Simulation summary

Within r²SCAN, SrPd4Sn12 (No. 204) is found to have a Sr 4d PDOS at E_F (states/eV/Sr atom) of 0.30, a Pd 4d PDOS at E_F (states/eV/Pd atom) of 0.097, a Sn 5s PDOS at E_F (states/eV/Sn atom) of 0.042 and a Sn 5p PDOS at E_F (states/eV/Sn atom) of 0.48.